DFT results

When orthorhombic ZnMn$_{5}$ (Cmmm) is calculated with GGA-PBEsol (remark: without LO-TO splitting), the maximum zone-center phonon frequency (no LO-TO splitting) is 318 cm-1.
We ran GGA-PBEsol on tetragonal MnScGe (P4/nmm) (remark: without LO-TO splitting) and found that its maximum zone-center phonon frequency (no LO-TO splitting) is 288 cm-1.
When orthorhombic AlWS$_{4}$ (Cmmm) is calculated with PET-MAD-S 1.6 (machine-learned potential) (remark: without LO-TO splitting), the maximum zone-center phonon frequency (no LO-TO splitting) is 459 cm-1.
We ran SevenNet-l3i5 (machine-learned potential) on trigonal KCsSeF$_{6}$ (P312) (remark: without LO-TO splitting) and found that its maximum zone-center phonon frequency (no LO-TO splitting) is 525 cm-1.
When tetragonal Sr$_{5}$Ge$_{3}$O$_{8}$ (I4mm) is calculated with SevenNet-0 (machine-learned potential) (remark: without LO-TO splitting), the maximum zone-center phonon frequency (no LO-TO splitting) is 467 cm-1.
We ran PET-OMat-S (machine-learned potential) on tetragonal Ga$_{2}$ZnCuY (I4mm) (remark: without LO-TO splitting) and found that its maximum zone-center phonon frequency (no LO-TO splitting) is 250 cm-1.
We ran GGA-PBEsol on Ru2VO6 (Cmmm) (remark: without LO-TO splitting) and found that its maximum zone-center phonon frequency (no LO-TO splitting) is 778 cm-1.
We ran HSE06 on cubic CoAuMnGe (F$\bar{4}$3m) (remark: without LO-TO splitting) and found that its maximum zone-center phonon frequency (no LO-TO splitting) is 200 cm-1.